First-principles data

compound	symmetry	functional	remark	enthalpy of formation [eV per atom]
Hf₃RhCo₂Al₃	P6̄2m, hexagonal	DFT-PBEsol	-	-0.66
ZrTiAs2	P63mc	GAM	doubtful: it includes the strain energy of another functional's geometry	-0.45
VW₂Pd₁₂	I4/m, tetragonal	PET-OMat-S (machine-learned potential)	-	-0.16
HfTa₂Zr₃GaBi₂	Amm2, orthorhombic	DFT-r2SCAN	-	-0.30
VWTaC₃	P3m1, trigonal	DFT-PBEsol	-	-0.34
BeHgZn₃Te₅	Imm2, orthorhombic	N12	doubtful: it includes the strain energy of another functional's geometry	-0.29
LaBiPbSnO6	R3	PBEsol+D3	doubtful: it includes the strain energy of another functional's geometry	-1.91
Hf₄PdCu	P4/mmm, tetragonal	DFT-r2SCAN	-	-0.33
ZrTiNb2Mn8	P3m1	MS1	doubtful: it includes the strain energy of another functional's geometry	-0.01
ScHfIr2	P4/mmm	DFT-HSE06	doubtful: it includes the strain energy of another functional's geometry	-1.14
Mn₂Fe₂Pt₄Ni₅	Cm, monoclinic	DFT-PBEsol	-	-0.13
TaSnPt₂Se₈	Pm, monoclinic	r²SCAN+D3(BJ)	-	-0.52
Pt₂Sn₃	R3̄c, rhombohedral	mBEEF	doubtful: it includes the strain energy of another functional's geometry	-0.54
Al₄N₂PAs	P3m1, trigonal	DFT (LDA)	doubtful: it includes the strain energy of another functional's geometry	-0.79
TiSiC₂	Pmc2₁, orthorhombic	DFT-PBEsol	-	-0.14
PbCdSnS₃	P3m1, trigonal	r²SCAN+rVV10	-	-0.66